DFT results

formula; symmetry; functional; result
tetragonal Y2MnAgC; No. 123; DFT (r2SCAN); formation energy -0.38 eV/atom
cubic Cu7As; No. 225; DFT (r2SCAN); "plasma frequency 5.89 eV; rms Fermi velocity 7.94 ×10⁵ m/s; resistivity times mean free path 11.8 ×10⁻¹⁶ Ω m²"
CoBr3; C2/m; r²SCAN+U+rVV10; "states at the Fermi level per eV per atom of its element (Co 3d) 0.37; states at the Fermi level per eV per atom of its element (Br 4p) 0.99"
monoclinic LaYRh; No. 14; DFT (r2SCAN); "shear modulus 17.7 GPa; Young's modulus 48.0 GPa; Poisson ratio 0.36; density 6.03 g/cm³; hydrostatic bulk modulus 55.3 GPa; universal anisotropy index 0.21"